First-principles data

cesium hexaiodotitanate (#225) / BLYP / V/N 50.2 Å^3/atom